Computed values

DFT-r2SCAN predicts that AuCd-type PtNb has a mean atomic volume of 16.2 A^3/atom. r2SCAN+D3(BJ)-ATM predicts that Y3Al2InN6 (space group C2/m) (on the lattice of Y3Sc2InN6) has a calculated smallest direct gap of 1.794 eV. DFT-HSE06 gives Sr2NaAsO (space group P4/mmm) a calculated smallest direct gap of 1.195 eV. DD-PBE0 predicts that PbCdTl2Br6 (space group R3) has a calculated bandgap energy of 3.71 eV. DFT (LDA) gives I2BrF (space group C2/m) (remark: doubtful: it includes the strain energy of another functional's geometry) a ΔE_mix vs. Cmcm IBr and Cmcm IF of -12.15 meV per atom. DFT-HSE06 gives PbThRb2SeS3 (space group Pm) (remark: doubtful) a direction-averaged hole mass m_h (harmonic mean) of 0.591 m₀. DFT-r2SCAN gives Na2CaGeCl6 (space group R3) (remark: without LO-TO splitting) a highest phonon wavenumber at q = 0 (without LO–TO splitting) of 241 cm⁻¹. PET-MAD-S 1.6 (machine-learned potential) gives Cu3Ag2Ta (space group P4mm) a wavenumber of the lowest-lying optical phonon at the Brillouin zone centre (negative if imaginary) of 73.66 cm⁻¹.